Calculated properties

With r2SCAN+rVV10, we obtain for ZrO2 in the antipolar Pbca structure, dual-substituted on the cation sublattice with 6.25% Sr and 12.5% Nb (fully relaxed Zr26Nb4Sr2O64 supercell, one special quasi-random structure) an effective coordination number of Nb of 6.3, a mean bond length of Nb of 2.041 Å, an effective coordination number of Zr of 6.7, a mean bond length of Zr of 2.148 Å, an effective coordination number of Sr of 6.8 and a mean bond length of Sr of 2.396 Å.